First-principles data

formula	space group	case	functional	remark	result	measured
PbSi5	P3m1, #156	-	PW91	-	near-Fermi-level density of states (DOS, window half-width ≈ 0.2 eV) 0.141 states/eV per atom	-
rhombohedral elemental antimony	-	-	PBE+D3	-	wavenumber of the lowest-lying optical phonon at the Brillouin zone centre (negative if imaginary) 101.7 cm-1	-
Cu2InScO4	P2/m, #10	on the lattice of Cu2InAlO4	DFT (PBEsol)	-	mean nearest-neighbor separation 1.849 Å; average Sc-site bond length (6 nearest neighbors) 2.050 Å	-
Mg2ZnO3	P-3m1, #164	-0.8% uniaxial strain along [0001]	DFT (r2SCAN)	-	wavenumber of the lowest-lying optical phonon at the Brillouin zone centre (negative if imaginary) 145.9 cm-1; ⟨ε∞⟩ 3.451; direction-averaged n(0) 1.858; signed birefringence (nε − nω) -0.023	-
Na2TaNbO6	P4/mmm, #123	-	DFT (PBE)	-	calculated minimum vertical band gap 2.133 eV	-
Cu2PI	R-3m, #166	-	DFT (PBE)	-	near-Fermi-level density of states (DOS, window half-width ≈ 0.2 eV) 0.535 states/eV per atom; average electron speed at the Fermi level 6.507 10⁵ m/s	-
hcp rhenium	P6_3/mmc, #194	-1.6% uniaxial strain along [1-100]	DFT (LDA)	-	near-Fermi-level density of states (DOS, window half-width ≈ 0.2 eV) 0.800 states/eV per atom	-
B3As2Sb	Imm2	on the lattice of B3P2Sb	PET-MAD-S 1.6 (machine-learned potential)	-	modulus of rigidity (Hill average) 122.6 GPa; E_Hill 304.1 GPa; νH 0.241; polycrystalline P-wave velocity 7.587 km/s; speed of sound (shear waves, polycrystal) 4.434 km/s; Debye temperature (elastic) 614.9 K	-
CaF2	Fm-3m	+1% biaxial strain in the (001) plane	PBE0@PBE	-	calculated electronic band gap 10.16 eV	unstrained CaF2 (fluorite, Fm-3m): band gap 12.11 eV (298 K)
InAl3N4	Cm, #8	+1% uniaxial strain along [001]	PET-OMAD-S (machine-learned potential)	-	E(ε) − E(0) 0.897 meV/atom; uniaxial normal stress (compression negative) 2.442 GPa	-
Cd2ZnSeTe2	P3m1, #156	-	PET-OMat-S+D3(BJ) (machine-learned potential)	-	modulus of rigidity (Hill average) 15.09 GPa; E_Hill 40.67 GPa; elastic stiffness c11 68.55 GPa; elastic stiffness c12 32.56 GPa; elastic stiffness c13 30.18 GPa; elastic stiffness c33 78.72 GPa	-
BaCdF4	R-3m, #166	-	GW (G0W0 from PBE)	-	calculated minimum vertical band gap 7.067 eV	-
CoCu5Sn6	P-3m1, #164	-	DFT (PBEsol)	-	cell volume per atom 17.9 Å³/atom	-
Bi2Se	P-3m1, #164	+2.4% biaxial strain in the (10-10) plane	DFT (r2SCAN)	-	near-Fermi-level density of states (DOS, window half-width ≈ 0.4 eV) 0.431 states/eV per atom; E(ε) − E(0) 5.735 meV/atom; direction-averaged in-plane stress σip (positive for tension) 1.135 GPa	-
RbPb2I5	I4/mcm, #140	-	r2SCAN+D3(BJ)	doubtful	electron band mass 0.38 mₑ	-
MgHg3Ge2Se8	C2, #5	+1.6% biaxial strain in the (001) plane	PBEsol+D3(BJ)	-	hole effective mass (harmonic mean over directions) 0.126 mₑ; E(ε) − E(0) 3.545 meV/atom; direction-averaged in-plane stress σip (positive for tension) 1.368 GPa	-
ZrFe4Al8	I4/mmm, #139	spins alternating (101) planes	LAK	-	net magnetic moment μ 0.00 μB/atom	-
Zr5TaC4	P3m1, #156	at 4.5 GPa	DFT (PBE)	-	near-Fermi-level density of states (DOS, window half-width ≈ 0.2 eV) 0.518 states/eV per atom	-
ilmenite-type MnGeO3	R-3	-	DFT (PBE)	-	calculated electronic band gap 1.28 eV	-
GaSc3O6	R3, #146	+2% biaxial strain in the (0001) plane, other dimensions held	rev-vdW-DF2	-	electron band mass 1.86 mₑ	-
α-trizinc diphosphide	-	+2% biaxial strain in the (100) plane, other dimensions held	PBE0@PBE	-	calculated electronic band gap 1.69 eV	unstrained Zn3P2 (tetragonal, P42/nmc): band gap 1.5 eV (direct)
trigonal Te	P3121	+1% biaxial strain in the (0001) plane	PET-OMat-S (machine-learned potential)	-	E(ε) − E(0) 0.490 meV/atom; direction-averaged in-plane stress σip (positive for tension) 0.177 GPa	-
Y2Ga2AlInN6	P1, #1	-	SCAN	-	calculated minimum vertical band gap 2.837 eV	-
ScInAlN3	P3m1	-	DFT (PBE)	-	wavenumber of the lowest-lying optical phonon at the Brillouin zone centre (negative if imaginary) 126.0 cm-1; ⟨ε∞⟩ 8.312; direction-averaged n(0) 2.883; signed birefringence (nε − nω) 0.010	-